Simulation summary

Within DFT (r2SCAN), K3NiO3 (C2/m) is found to have a mass density of 3.07 g cm⁻³, a formation energy with respect to competing phases of -32 meV atom⁻¹ and a cohesive energy (E_coh) of 3.60 eV atom⁻¹.
orthorhombic CoLa4LiO8 (Cmmm, no. 65) was studied in DFT-PBE, where its mass density equals 6.82 g cm⁻³, its formation energy with respect to competing phases equals 32 meV atom⁻¹ and its cohesive energy (E_coh) equals 6.30 eV atom⁻¹.
Within r2SCAN+U, ScVF6 (R-3) is found to have a mass density of 3.10 g cm⁻³ and a formation energy with respect to competing phases of 2 meV atom⁻¹.
monoclinic ClOF3 (Cm, no. 8) was studied in r2SCAN+rVV10, where its mass density equals 2.62 g cm⁻³, its formation energy with respect to competing phases equals 29 meV atom⁻¹ and its cohesive energy (E_coh) equals 1.94 eV atom⁻¹.
Within DFT (r2SCAN), monoclinic CsPbO4C (Pm, no. 6) is found to have a mass density of 5.62 g cm⁻³, a formation energy with respect to competing phases of 62 meV atom⁻¹ and a cohesive energy (E_coh) of 4.70 eV atom⁻¹.
Within r2SCAN+U, Ni12Fe11TiO32 (R-3m) is found to have a mass density of 5.42 g cm⁻³, a formation energy with respect to competing phases of 7 meV atom⁻¹ and a N(E_F) of 0.22 per eV per atom.
Within DFT (r2SCAN), hexagonal ZnIrU (P-62m, no. 189) is found to have a mass density of 14.64 g cm⁻³, a cohesive energy (E_coh) of 5.22 eV atom⁻¹ and a N(E_F) of 1.13 per eV per atom.
Within DFT (r2SCAN), tetragonal InRh2Zr2 (P4/mbm, no. 127) is found to have a mass density of 8.95 g cm⁻³, a formation energy with respect to competing phases of 7 meV atom⁻¹, a cohesive energy (E_coh) of 5.72 eV atom⁻¹ and a N(E_F) of 0.59 per eV per atom.
orthorhombic ordered Cs0.5Na0.5H (Cmcm, no. 63) was studied in DFT (r2SCAN), where its mass density equals 2.76 g cm⁻³, its formation energy with respect to competing phases equals 21 meV atom⁻¹ and its cohesive energy (E_coh) equals 1.86 eV atom⁻¹.
Within DFT (r2SCAN), ScGa2 (Cmmm) is found to have a mass density of 5.78 g cm⁻³, a formation energy with respect to competing phases of 50 meV atom⁻¹, a cohesive energy (E_coh) of 3.81 eV atom⁻¹ and a N(E_F) of 0.39 per eV per atom.
Experiment gives VLi6Cl8 (Fm-3m) a density of 2.28 g/cm³ (powder). Within r2SCAN+U, cubic VLi6Cl8 (Fm-3m, no. 225) is found to have a mass density of 2.31 g cm⁻³ and a formation energy with respect to competing phases of -1 meV atom⁻¹.
In the lab, ZnAgPS4 (Pna21) shows a density of 3.829 g/cm³ (orthorhombic, calculated from X-ray cell). Within DFT (r2SCAN), orthorhombic ZnAgPS4 (Pna21, no. 33) is found to have a mass density of 3.77 g cm⁻³, a formation energy with respect to competing phases of -11 meV atom⁻¹ and a cohesive energy (E_coh) of 3.26 eV atom⁻¹.
monoclinic Li7CuO11 (Cm, no. 8) was studied in DFT-PBE, where its mass density equals 2.73 g cm⁻³, its formation energy with respect to competing phases equals 68 meV atom⁻¹, its cohesive energy (E_coh) equals 3.66 eV atom⁻¹ and its N(E_F) equals 0.26 per eV per atom.
In experiments on BiPd (sobolevskite, P63/mmc), the density is 11.88 g/cm³ (X-ray density). Within DFT (r2SCAN), cubic BiPd (Pm-3m, no. 221) is found to have a mass density of 12.38 g cm⁻³, a formation energy with respect to competing phases of 130 meV atom⁻¹, a cohesive energy (E_coh) of 3.36 eV atom⁻¹ and a N(E_F) of 0.40 per eV per atom.
tetragonal AlPbCsO4 (I-4, no. 82) was studied in DFT-PBE, where its mass density equals 4.74 g cm⁻³, its formation energy with respect to competing phases equals 66 meV atom⁻¹ and its cohesive energy (E_coh) equals 4.50 eV atom⁻¹.
Within DFT (r2SCAN), rhombohedral MoTl4O5 (R3, no. 146) is found to have a mass density of 6.35 g cm⁻³, a formation energy with respect to competing phases of 63 meV atom⁻¹ and a cohesive energy (E_coh) of 4.13 eV atom⁻¹.